1. ordered Hf0.5Zr0.5O2 [Pc, no. 7], (Ta_Hf + N_O) complex, polar orthorhombic phase, Hf and Zr in alternate (001) planes, charge -1, spin 1/2, on the O site with 2 Hf and 2 Zr at a mean 2.19 Å, about C1 symmetry, nucleus: Hf with 7 O at 2.03 to 2.29 Å, 3.82 Å from the atom with the most spin: PBEsol on HSE06 geometries (remark: hardly checked against measurements for such a metal; the isotropic part lacks core polarization) isotropic hyperfine coupling constant of ¹⁷⁷Hf 0.90 MHz, axial part (A∥ − A_iso)/2 of the ¹⁷⁷Hf hyperfine tensor 0.53 MHz
2. monoclinic HfO2 [P21/c, no. 14], (Sr_Hf + Nb_Hf) complex, charge 0, spin 1/2, about C1 symmetry, nucleus: Hf with 7 O at 2.03 to 2.28 Å, 3.89 Å from the atom with the most spin: PBEsol on HSE06 geometries (remark: this charge is never the stable one; the isotropic part lacks core polarization) isotropic hyperfine coupling constant of ¹⁷⁷Hf 2.85 MHz, axial part (A∥ − A_iso)/2 of the ¹⁷⁷Hf hyperfine tensor 3.49 MHz
3. HfSiO4 [I41/amd, no. 141], (P_Si + P_Si) complex, charge +1, spin 1/2, about C1 symmetry, nucleus: Hf with 8 O at 2.10 to 2.37 Å, 3.52 Å from the atom with the most spin: DD-PBE0 on HSE06 geometries (remark: this charge is never the stable one; the isotropic part lacks core polarization) isotropic hyperfine coupling constant of ¹⁷⁷Hf -6.66 MHz, axial part (A∥ − A_iso)/2 of the ¹⁷⁷Hf hyperfine tensor 0.41 MHz